We ran DD-PBE0 on HSE06 geometries on a substitutional Ag impurity at the Ga site (Ag_Ga) in wurtzite GaN (P63mc) (charge -1, spin 1/2, about C3v symmetry, nucleus: Ga with 4 N at 1.88 to 1.96 Å, 3.87 Å from the atom with the most spin, mean of 6 alike) and found that its quadrupole coupling eQVzz/h of ⁶⁹Ga is -18.1 MHz and its net spin on the atom (in its Voronoi cell) is -0.001 electrons.
We ran DD-PBE0 on HSE06 geometries on a substitutional W impurity at the Ga site (W_Ga) in monoclinic Ga2O3 (charge 0, spin 3/2, on the Ga site with 6 O at a mean 2.00 Å, about Cs symmetry, nucleus: Ga with 6 O at 1.93 to 2.09 Å, 3.13 Å from the atom with the most spin, mean of 2 alike) and found that its quadrupole coupling eQVzz/h of ⁶⁹Ga is 12.4 MHz and its net spin on the atom (in its Voronoi cell) is 0.009 electrons.